Simulation summary

formula & space group & case & functional & remark & result & lab value \\
\hline
monoclinic chromium(II) iodide & C2/m & - & r²SCAN+U+rVV10 & - & convex hull distance ΔE$_{hull}$ 0.0 meV per atom; ρ 5.02 g/cm³; formation enthalpy with spin-orbit coupling -0.553 eV per atom & density 5.196 g/cm³ (monoclinic), formation enthalpy -158.2 kJ/mol, or -0.5465 eV/atom (monoclinic, 298 K) \\
trigonal FePtSbO$_6$ & P-31c & temp. 600 K & r²SCAN+U & - & κ$_{lat}$ 6.4 W/(m K); isotopically pure lattice thermal conductivity 6.4 W/(m K); κ$_{lat}$ (grain size 100 nm) 4.9 W/(m K); phononic thermal diffusivity 1.8 mm²/s; constant-volume heat capacity 3.45 MJ/(m³ K); anharmonic linewidth/frequency (heat-capacity-weighted, %) 1.8 & - \\
monoclinic Cu$_2$HgGeTeSe$_3$ & Cm & electron carriers & HSE06+SOC & - & maximum PF/τ at 300 K with a Seebeck coefficient of at least 100 μV/K in magnitude 1.7 ×10¹⁰ W/(m K² s); maximum PF/τ at 600 K with a Seebeck coefficient of at least 100 μV/K in magnitude 7.2 ×10¹⁰ W/(m K² s); maximum PF/τ at 900 K with a Seebeck coefficient of at least 100 μV/K in magnitude 16 ×10¹⁰ W/(m K² s) & - \\
tetragonal Mg$_2$ZnN$_2$ & I4/mmm & temp. 300 K & DFT (r2SCAN) & - & phonon thermal conductivity in the a direction inside one 100 nm grain 10 W/(m K); b-axis lattice thermal conductivity of a single 100 nm grain 10 W/(m K); lattice contribution to the thermal conductivity along c within one grain of size 100 nm 12 W/(m K) & - \\
trigonal Yb$_3$P$_6$O$_6$N$_8$ & P-3 & - & DFT (r2SCAN) & without LO-TO splitting & ω$_{max}$(Γ) 1230 cm^-1 & - \\
rhombohedral ordered SrTe$_{0.5}$Se$_{0.5}$ & R-3m & temp. 300 K & r²SCAN+rVV10 & - & third- to second-order force ratio F$_3$/F$_2$ in percent at classical thermal displacements 19; four-phonon percentage of the total scattering rate of heat-carrying phonons 15; coherence contribution to lattice thermal conductivity in percent 1 & - \\
trigonal CaSbAsO$_6$ & P-31c & electron carriers & HSE06+SOC & - & largest ratio of power factor to scattering time at 300 K 2.8 ×10¹⁰ W/(m K² s); largest ratio of power factor to scattering time at 600 K 7.7 ×10¹⁰ W/(m K² s); largest ratio of power factor to scattering time at 900 K 14 ×10¹⁰ W/(m K² s) & - \\
tetragonal Mg$_6$NiCrO$_8$ & P4/mmm & - & r²SCAN+U & has imaginary modes & maximum imaginary frequency in the phonon spectrum (given as negative) -364 cm^-1 & - \\